{"formula": "InGaZnO4 in a low-density amorphous state at 5.24 g/cm³", "case": "O atom (bonded to 1 In and 2 Zn; 3.92 Å from the defect) at interstitial H (charge +1; as a hydroxyl; nearest metals In at 2.6 Å, In at 2.7 Å, In at 2.7 Å, Zn at 2.7 Å and Zn at 3.6 Å)", "xc": "DFT (r2SCAN)", "remark": "such values missed their lab check; a learned potential made the glass", "¹⁷O quadrupole coupling C_Q (eQV_zz/h) [MHz]": -4.72, "electric field gradient asymmetry parameter": 0.84}
{"formula": "hydroxylated α-cristobalite SiO2(101) (single silanols, 4.9 OH/nm²)", "case": "band of the antisymmetric C-H stretch of CH2 bonded to two C (mixed with the antisymmetric C-H stretch of CH3 bonded to C; one mode per cell) at the reacting site after the step O-H* + Si(nPr)(OMe)3 → O-Si(nPr)(OMe)2* + MeOH, cell area 1.6 nm²", "xc": "DFT (PBEsol)", "remark": "not checked against measurements; the product may have lower forms", "out-of-plane IR intensity per cell [km/mol]": 0.6}